DFT results

Calculations on the product complex of the gas-phase ligand exchange Co(acac)2 + AlH3 → CoH(acac) + AlH2(acac) (quartet; acac: acetylacetonate) with ωB97X-D3(BJ) yield an O–Al Mayer BO (additional inter-reactant bond) of 0.37, a sum of Hirshfeld charges on the atoms of the first reactant of 0.11 e and a fragment spin population of reactant 1 of 2.85.